Simulation summary

When KAuS$_3$ (space group C2/c, #15) is calculated with AM05 (remark: doubtful: it includes the strain energy of another functional's geometry), the formation energy is -0.40 eV/atom.

When Hf$_2$CrN$_3$ (space group I4/mmm, #139) is calculated with MS-B86bl (remark: doubtful: it includes the strain energy of another functional's geometry), the formation energy is -1.26 eV/atom.